Co2Ir [Immm], 193Ir Mössbauer spectrum
functional: r²SCAN
Ir Mössbauer ΔE_Q: -1.40 mm/s
iridium electric field gradient (V_zz): -8.78 ×10²¹ V/m²
EFG asymmetry (Ir): 0.47

Ni6AuZn2 [No. 12], 197Au Mössbauer spectrum
functional: r²SCAN
Au Mössbauer ΔE_Q: -0.89 mm/s
gold electric field gradient (V_zz): -8.09 ×10²¹ V/m²
EFG asymmetry (Au): 0.49

YZrIr [No. 62], 193Ir Mössbauer spectrum
functional: r²SCAN
Ir Mössbauer ΔE_Q: 4.25 mm/s
iridium electric field gradient (V_zz): 26.7 ×10²¹ V/m²
EFG asymmetry (Ir): 0.45

BaAu2F12 [P-4m2], 197Au Mössbauer spectrum
functional: r2SCAN+rVV10
Au Mössbauer ΔE_Q: -0.56 mm/s
gold electric field gradient (V_zz): -5.20 ×10²¹ V/m²
EFG asymmetry (Au): 0.29

PdIrSe6 [No. 2], 193Ir Mössbauer spectrum
functional: r2SCAN+rVV10
Ir Mössbauer ΔE_Q: 1.31 mm/s
iridium electric field gradient (V_zz): 7.68 ×10²¹ V/m²
EFG asymmetry (Ir): 0.82

Cs3AuCl2 [Immm], 197Au Mössbauer spectrum
functional: r2SCAN+rVV10
Au Mössbauer ΔE_Q: 0.09 mm/s
gold electric field gradient (V_zz): 0.84 ×10²¹ V/m²
EFG asymmetry (Au): 0.50

TiNiRuIr [No. 47], 193Ir Mössbauer spectrum
functional: r²SCAN
Ir Mössbauer ΔE_Q: 1.46 mm/s
iridium electric field gradient (V_zz): 8.49 ×10²¹ V/m²
EFG asymmetry (Ir): 0.87

CaAu2F8 [P4/mcc], 197Au Mössbauer spectrum
functional: r²SCAN
Au Mössbauer ΔE_Q: -2.31 mm/s
gold electric field gradient (V_zz): -21.7 ×10²¹ V/m²
EFG asymmetry (Au): 0.13